C12H12N2O2S2 [No. 2]
functional: r2SCAN+rVV10
mh* at 6° from [1−1−1]: 12 mₑ
valence-band hole effective mass at an angle of 17° to the reciprocal axis a*: 30 mₑ

SnMg4 [No. 74]
functional: DFT-r2SCAN
⟨V_Bader⟩(Mg): 14.7 Å^3
⟨V_Bader⟩(Sn): 53.8 Å^3

ZnRu3Y3 [No. 63]
functional: DFT-r2SCAN
CIELAB lightness L*: 79
redness (a*): 1
yellowness (b*): 3
C* (CIELAB color): 3

SnPd2P [No. 62]
functional: DFT-r2SCAN
spectral reflectance R(λ) at 450 nm: 57 %
spectral reflectance R(λ) at 550 nm: 61 %
spectral reflectance R(λ) at 633 nm: 63 %
spectral reflectance R(λ) at 650 nm: 63 %